{"compound": "TiNbC2", "space_group": "P4/mmm", "method": "r²SCAN", "wavelength (dip in reflectance) [nm]": 690, "reflectance (dip in reflectance) [%]": 34}
{"compound": "Ru4Hf3Mg", "space_group": "P4/mmm", "method": "r²SCAN", "wavelength (dip in reflectance) [nm]": 460, "reflectance (dip in reflectance) [%]": 44}
{"compound": "TaZrC2", "space_group": "R-3m", "method": "r²SCAN", "wavelength (dip in reflectance) [nm]": 580, "reflectance (dip in reflectance) [%]": 25}
{"compound": "AlZnSr3", "space_group": "Cmcm", "method": "r2SCAN+rVV10", "wavelength (dip in reflectance) [nm]": 520, "reflectance (dip in reflectance) [%]": 49}